Calculated properties

| Formula | Symmetry | Method | ab-plane ρ × λ [10⁻¹⁶ Ω m²] | ρ0 × λ (∥ c) [10⁻¹⁶ Ω m²] |
|---|---|---|---|---|
| rhombohedral SiY2 | R-3m, No. 166 | PBEsol | 20.52 | 23.23 |
| hexagonal MoP | P-6m2, No. 187 | PBEsol | 12.41 | 8.840 |